[r2SCAN+rVV10] SbAs₂P [Pm], at a temperature of 600 K (remark: metallic, and in good metals electrons carry most of the heat; the lattice part leaves out scattering by electrons, so may be too high): grain-interior phonon thermal conductivity parallel to a at 100 nm grain size = 0.79 W m⁻¹ K⁻¹, lattice thermal conductivity κL of an individual 100 nm crystallite along the b axis = 5.0 W m⁻¹ K⁻¹, intragranular κ_lat along the c axis (grain size 100 nm) = 1.4 W m⁻¹ K⁻¹
[HSE06+SOC] K3Y(BO3)2 [Pnnm], electrons: S at carrier concentration 1e+18 cm⁻³ and T = 300 K = -420 μV/K, S at carrier concentration 1e+19 cm⁻³ and T = 300 K = -228 μV/K, S at carrier concentration 1e+20 cm⁻³ and T = 300 K = -76 μV/K
[r2SCAN+rVV10] Sr6Te5Se [C2/m]: avg. on-site spring constant k of Sr = 65 N/m, avg. on-site spring constant k of Te = 70 N/m, avg. on-site spring constant k of Se = 58 N/m
[r2SCAN] 6H-carborundum: fixed-lattice dE_CBM/dT at room temperature = -0.09 meV/K, CBM ZPR (fixed lattice) = -94 meV, CBM renormalization at room temperature without thermal expansion = -105 meV
[r2SCAN+U] Ni₂FeNbO₆ [R3] (remark: without LO-TO splitting): maximum zone-center phonon frequency (no LO-TO splitting) = 760 1/cm
[r2SCAN] CsNaGeF₆ [Pbcm]: static εr = 5.8
[r2SCAN+U] La2ZnMnO6 [P21/c], at 600 K: lattice thermal conductivity (kL) = 2.0 W m⁻¹ K⁻¹, kL (no isotope scattering) = 2.0 W m⁻¹ K⁻¹, lattice thermal conductivity at a grain size of 100 nm = 1.8 W m⁻¹ K⁻¹, phononic thermal diffusivity = 0.61 mm²/s, isochoric heat capacity per unit volume = 3.29 MJ/(m³ K), anharmonic linewidth/frequency (heat-capacity-weighted, %) = 6.1
[r2SCAN+SOC] NaBaBO₃ [C2/m], electrons as charge carriers: (PF/τ)_max (300 K) = 3.4 ×10¹⁰ W/(m K² s), (PF/τ)_max (600 K) = 9.2 ×10¹⁰ W/(m K² s), (PF/τ)_max (900 K) = 16 ×10¹⁰ W/(m K² s)